Simulation summary

| Crystal | Symmetry | System | Theory | Result |
|---|---|---|---|---|
| Ni2MnGa | I4/mmm | (100) surface, 3.7 Å film | PBEsol | work function 4.39 eV |
| rhombohedral NbKO<sub>3</sub> | - | neutral Nb vacancy defect, 35-site supercell | PBE | net spin moment of the cell 5 μB; largest spin moment on one atom 0.693 μB |